| Compound | Space group | System | Method | Remark | Work function [eV] |
|---|---|---|---|---|---|
| (001)-oriented Ta2VC3 surface | Immm | 9.2 Å thick layer | PBE | - | 3.9 |
| (110)-oriented HfW surface | Pm-3m | 11.6 Å thick layer | LDA | - | 4.5 |
| (010)-oriented Hf2V2CN3 surface | C2/m | 7.7 Å thick layer | r2SCAN | - | 3.6 |
| (010)-oriented Ge7C surface | Cm | 5.7 Å thick layer | PBE+D3 | - | 4.8 |
| CoNiAl2 | P21 | (001) surface, 13.7 Å film | r2SCAN | - | 4.5 |
| Ni2AlAs | Pmn21 | (100) surface, 10.6 Å film | LDA | - | 4.8 |
| (0001)-oriented Zr3CN surface | R-3 | 21.1 Å thick layer | PBE | - | 4.2 |
| (001)-oriented CuP2 surface | P21/c | 3.4 Å thick layer | PBE | - | 5.3 |
| (100)-oriented AuIn2 surface | P4/nmm | 7.1 Å thick layer | PBEsol | - | 4.0 |
| (010)-oriented ordered Ta0.5Nb0.5As0.5P0.5 surface | Imm2 | 6.8 Å thick layer | PBEsol | - | 4.7 |
| NbWS4 | Cm | ultrathin sheet, 1 layer thick | LDA | - | 6.1 |
| (100)-oriented Fe2ZrSi2 surface | I4/mmm | 5.7 Å thick layer | LDA | doubtful | 4.9 |
| Fe3Co2Pd | Cmmm | (100) surface, 8.0 Å film | PBE | - | 4.7 |
| (110)-oriented ScHfCu2 surface | P4/mmm | 6.8 Å thick layer | r2SCAN | - | 3.8 |
| (110)-oriented L10 PdNi surface | - | 5.6 Å thick layer | r2SCAN | - | 4.8 |
| ordered W0.5Mo0.5Si2 | - | thin film exposing the (100) face, film thickness ca. 8 Å, Miller indices {001} in the underlying tetragonal lattice, As substitution at the outermost Si positions | PBE | - | 4.8 |
| (11-20)-oriented TiMoC surface | P3m1 | 7.5 Å thick layer | LDA | - | 3.8 |
| TiTaSi2 | R-3m | (11-20) surface, 7.2 Å film | PBE | - | 4.5 |
| BaZn2Sn2 | - | thin film exposing the (100) face, ≈7 Å thick, Ba → Cs substitution at the outermost Ba sites | PBEsol | - | 3.6 |
| brezinaite (Cr3S4) | C2/m | (001) surface, 16.2 Å film | PW91 | - | 5.1 |
| (110)-oriented MnCoSb4 surface | P2/m | 5.7 Å thick layer | PBE | - | 4.3 |
| (010)-oriented ScAl2In3N6 surface | C2/m | 9.4 Å thick layer | PBEsol | - | 4.8 |
| (11-20)-oriented ordered Hf0.5Zr0.5 surface | P-6m2 | 6.4 Å thick layer | PBE | - | 3.1 |
| (110)-oriented CaAl2C2 surface | P2/m | 7.5 Å thick layer | RPBE | - | 3.2 |